Calculations on an Au-on-Mg substitution in H5 Mg1 Rb3 in I4/mcm, #140 (1 in 4) with PBEsol+D3 (remark: doubtful: it includes the strain energy of another functional's geometry) yield a substitution energy of 1.25 eV.
Calculations on an In-on-Sn substitution in Ba1 O3 Sn1 in Imma, #74 (1 in 6) with SevenNet-l3i5+D3(BJ) (machine-learned potential) (remark: doubtful) yield a substitution energy of 1.83 eV.
With r2SCAN+D3(BJ), we obtain for Ge substituting for P (site 1 of 2) in Ga6P5As in P31m (1 in 15) (remark: doubtful) a substitution energy of 1.78 eV.
Calculations on a S-on-Se substitution (3-fold site) in Ba1 Cd2 Cs2 Se4 in C2/m, #12 (1 in 12) with DFT (PBEsol) yield a substitution energy of -0.02 eV.
Calculations on a Sb-on-Sn substitution in ordered Sn0.25Ge0.75Se0.75Te0.25 in R3m, #160 (1 in 4) with PET-MAD-S 1.6 (machine-learned potential) yield a substitution energy of 0.92 eV.
Calculations on Sb substituting for Se in Zn3Se2Te in Imm2 (1 in 10) with DFT-LDA (remark: doubtful: it includes the strain energy of another functional's geometry) yield a substitution energy of 2.22 eV.
With TM, we obtain for S substituting for O in RuO2 in Pa-3 (1 in 32) (remark: doubtful: it includes the strain energy of another functional's geometry) a substitution energy of 2.32 eV.
With PET-OMAD-S (machine-learned potential), we obtain for an In-on-Al substitution in Al2 Ca1 Mg1 Pt2 in P-3m1, #164 (1 in 12) a substitution energy of 0.45 eV.
Calculations on an In-on-Ti substitution in cation-ordered orthorhombic ZnTiN2 (1 in 8) with vdW-DF-cx (remark: doubtful: it includes the strain energy of another functional's geometry) yield a substitution energy of 5.79 eV.
With DFT (PBEsol), we obtain for a Sn-on-Pd substitution (next to 6 Al and 7 Pd) in Al3 Pd5 in Pbam, #55 (1 in 20) a substitution energy of 2.11 eV.
Calculations on an Al-on-Cd substitution in ordered Mg0.25Cd0.25Hg0.5Te in P-42m, #111 (1 in 4) with PET-OMat-S (machine-learned potential) yield a substitution energy of 0.09 eV.
With hybrid DFT (HSE06), we obtain for a Ru-on-Ir substitution in Cs3 Ir1 O4 in I4/mmm, #139 (1 in 4) (remark: doubtful: it includes the strain energy of another functional's geometry) a substitution energy of -0.18 eV.
With optB88-vdW, we obtain for Hf substituting for Ti in TiRhCu4 in F-43m (1 in 4) (remark: doubtful: it includes the strain energy of another functional's geometry) a substitution energy of -0.72 eV.
Calculations on a Te-on-S substitution (next to 1 Ag, 2 Cr and 1 Ti) in Ag1 Cr1 S4 Ti1 in I2_12_12_1, #24 (1 in 16) with DFT-LDA (remark: doubtful: it includes the strain energy of another functional's geometry) yield a substitution energy of 1.33 eV.
Calculations on Te substituting for P in CdSiP2 in I-42d (1 in 16) with hybrid DFT (HSE06) (remark: doubtful: it includes the strain energy of another functional's geometry) yield a substitution energy of 1.71 eV.
With DFT (PBEsol), we obtain for a Pb-on-Sn substitution in ordered Sn0.25Ge0.375Si0.375 in Amm2, #38 (1 in 8) a substitution energy of 0.71 eV.